At the r2SCAN-L level, orthorhombic NbZr2Ru4Ge2Si2 in Immm, No. 71 shows a density of states within about 0.4 eV of the Fermi level of 0.568 states/eV per atom.
According to DFT (r2SCAN), Mn4CoPd15 in P4/mmm (on the lattice of Mn4CoNi15) has a density of states within about 0.4 eV of the Fermi level of 0.700 states/eV per atom, a spin polarisation near the Fermi level of 4.98 % and a largest spin moment on one atom of 3.667 μB.
At the DFT (LDA) level, orthorhombic Pt5Al7 in Amm2, No. 38 shows a density of states within about 0.4 eV of the Fermi level of 0.339 states/eV per atom.
At the hybrid DFT (HSE06) level, rhombohedral Ta7Pt6 in R-3m, No. 166 (uniaxial strain ε = -1.5% along [11-20]) shows a density of states within about 0.4 eV of the Fermi level of 0.495 states/eV per atom.
According to DFT (r2SCAN), monoclinic Y6Cu6InGe2 in C2/m, No. 12 (at 10 GPa) has a density of states within about 0.4 eV of the Fermi level of 0.556 states/eV per atom.
According to DFT (PBEsol), triclinic V3Mn2ReCo3Pt3 in P-1, No. 2 ((100) plane strained biaxially by +1.5%) (remark: doubtful) has a density of states within about 0.4 eV of the Fermi level of 0.862 states/eV per atom, a spin polarisation near the Fermi level of -3.58 %, a largest spin moment on one atom of 2.315 μB, an energy relative to the unstrained cell of 8.711 meV/atom and a mean in-plane stress, positive in tension of 7.199 GPa.
At the DFT (LDA) level, trigonal Fe2Co9Pd in P3m1, No. 156 shows a density of states within about 0.4 eV of the Fermi level of 1.289 states/eV per atom, a spin polarisation near the Fermi level of -18.89 % and a largest spin moment on one atom of 2.528 μB.
According to PBEsol+SOC, tetragonal TiCoNiAl in P4222, No. 93 has a density of states within about 0.4 eV of the Fermi level of 0.848 states/eV per atom.
According to DFT (r2SCAN), trigonal Co2Cu7Sn3 in P3m1, No. 156 has a density of states within about 0.4 eV of the Fermi level of 0.371 states/eV per atom, a spin polarisation near the Fermi level of -33.77 % and a largest spin moment on one atom of 1.406 μB.
At the DFT (PBEsol) level, HfZr2Pt2NiAl3 in Imm2 shows a density of states within about 0.4 eV of the Fermi level of 0.468 states/eV per atom.
According to DFT (PBEsol), trigonal Mn3NbZn8 in P3m1, No. 156 (at 10 GPa) has a density of states within about 0.4 eV of the Fermi level of 0.562 states/eV per atom, a spin polarisation near the Fermi level of -30.49 % and a largest spin moment on one atom of 3.041 μB.
At the r2SCAN+rVV10 level, orthorhombic SrFeN2 in Cmce, No. 64 shows a density of states within about 0.4 eV of the Fermi level of 0.612 states/eV per atom.
According to DFT (PBEsol), orthorhombic Ni2PdCu6Sn3 in Imm2, No. 44 (at 20 GPa) has a density of states within about 0.4 eV of the Fermi level of 0.389 states/eV per atom.
According to TM, monoclinic Ti8C2N3 in C2/m, No. 12 (biaxially strained by +1.5% in the (001) plane, cell otherwise fixed) has a density of states within about 0.4 eV of the Fermi level of 0.535 states/eV per atom.
At the DFT (PBEsol) level, trigonal In5AlN3Sb3 in P3m1, No. 156 shows a density of states within about 0.4 eV of the Fermi level of 0.348 states/eV per atom.
At the r2SCAN+D3(BJ) level, SnSeTe in P1 (on the lattice of WSeTe) shows a density of states within about 0.4 eV of the Fermi level of 0.388 states/eV per atom.